Simulation summary

crystal  space group  system  method  N(E) within ~0.4 eV of EF [states/eV per atom]
infinite-layer CaCuO₂  -  neutral O self-interstitial (Oᵢ), 32-atom supercell  DFT-LDA  0.302
Zr5NbC6  C2/m  neutral B interstitial, 36-atom cell  HSE  0.172